Simulation summary

Q: What does MN12-SX give for Cd2 Li2 Rb1 Te4 Tl1 (#21) (remark: doubtful)?
A: The hole eff. mass (directional harmonic avg.) is 0.565 m0.

Task: estimate the PET-OMAD-S (machine-learned potential) result for CuSnBi2 (I-42d) (remark: without LO-TO splitting).
Answer: ω_max(Γ) 194 cm^-1